Simulation summary

GGA-PBEsol gives Cu3 Li1 Ni3 Sn1 in Amm2, orthorhombic a density of states within about 0.2 eV of the Fermi level of 0.490 states/eV per atom.
r²SCAN gives Se1 Sn1 Te3 W1 in P3m1, trigonal (pressurized to 2 GPa) a density of states within about 0.2 eV of the Fermi level of 0.384 states/eV per atom.